compound  functional  min. incident e⁻ energy for displacement [keV]
Zn knocked out of GaP at −2% strain  PBEsol Born-Oppenheimer dynamics with relativistic knock-on kinematics  166
Cd knocked out of GaAs at −2.5% strain  PBEsol Born-Oppenheimer dynamics with relativistic knock-on kinematics  277